Q: What does r²SCAN+D3(BJ) give for SnGe5P6 (space group Cm) (at 1.5 GPa)?
A: The density of states N(E) averaged over approximately EF ± 0.4 eV is 0.063 states/eV per atom.

Task: estimate the PBEsol result for GaCu₂BO₄ (space group I4̄).
Answer: density of states N(E) averaged over approximately EF ± 0.4 eV 0.632 states/eV per atom and highest Gamma-point phonon wavenumber of the calculated cell 866.3 1/cm

Q: What does LDA give for Pt₁₀RhIr (space group C2/m) (+4.5% equibiaxial strain in (001), other strain components zero)?
A: The density of states N(E) averaged over approximately EF ± 0.4 eV is 1.710 states/eV per atom.

Task: estimate the BEEF-vdW result for GaNi₄Nb (space group P1̄) (remark: doubtful: the average over energy may be far from the value at the Fermi level itself, and can even change the other way).
Answer: density of states N(E) averaged over approximately EF ± 0.4 eV 0.737 states/eV per atom

Q: What does PBEsol give for Al₃BP₃Sb (space group Pmm2)?
A: The density of states N(E) averaged over approximately EF ± 0.4 eV is 0.112 states/eV per atom.

Q: What does PBEsol give for NbCs₂F₄ (space group I4/mmm)?
A: The density of states N(E) averaged over approximately EF ± 0.4 eV is 0.729 states/eV per atom, the Voigt–Reuss–Hill shear modulus is 9.30 GPa, the VRH-averaged elastic modulus E is 26.05 GPa, the C11 is 99.63 GPa, the C12 is 32.41 GPa and the C13 is 21.14 GPa.

Task: estimate the HSE06 result for In2PSb (space group C2/m).
Answer: density of states N(E) averaged over approximately EF ± 0.4 eV 0.380 states/eV per atom

Q: What does r2SCAN give for Cr3MoRu2 (space group R-3m)?
A: The density of states N(E) averaged over approximately EF ± 0.4 eV is 0.763 states/eV per atom, the highest Gamma-point phonon wavenumber of the calculated cell is 415.1 1/cm and the ΔH_mix relative to Cr₂Ru (Fd3̄m) and Mo₂Ru (Fd3̄m) is 24.88 meV atom⁻¹.

Q: What does vdW-DF-cx give for In₈Au₃Ni (space group Pm3̄m)?
A: The density of states N(E) averaged over approximately EF ± 0.4 eV is 0.369 states/eV per atom.

Task: estimate the rev-vdW-DF2 result for La2YRh3C6 (space group C2).
Answer: density of states N(E) averaged over approximately EF ± 0.4 eV 0.208 states/eV per atom

Task: estimate the HISS+SOC result for AlPd₂Nb (space group P4/mmm).
Answer: density of states N(E) averaged over approximately EF ± 0.4 eV 0.447 states/eV per atom

Q: What does r2SCAN give for AlB2-type ZrB2 (space group P6/mmm)?
A: The density of states N(E) averaged over approximately EF ± 0.4 eV is 0.100 states/eV per atom, the Drude ħω_p (rms average over x, y and z) is 4.511 eV, the ħω_p,ab is 4.562 eV, the unscreened plasma frequency along c is 4.409 eV, the ρ0λ averaged over transport directions is 23.16 10⁻¹⁶ Ω m² and the (ρλ)_ab is 22.58 10⁻¹⁶ Ω m².

Task: estimate the HSE06+D3(BJ) result for ordered TiS₁.₂₅Te₀.₇₅ (space group P3m1).
Answer: density of states N(E) averaged over approximately EF ± 0.4 eV 0.304 states/eV per atom

Q: What does HSE06 give for AlTaTi₂C₂ (space group P3m1)?
A: The density of states N(E) averaged over approximately EF ± 0.4 eV is 0.257 states/eV per atom.

Task: estimate the SCAN result for GaAu₆Sr₄Si (space group Fmm2).
Answer: density of states N(E) averaged over approximately EF ± 0.4 eV 0.438 states/eV per atom

Task: estimate the sX-LDA result for Mo₃TiS₂Se₆ (space group P3m1) (-4.5% (0001) biaxial strain).
Answer: density of states N(E) averaged over approximately EF ± 0.4 eV 0.132 states/eV per atom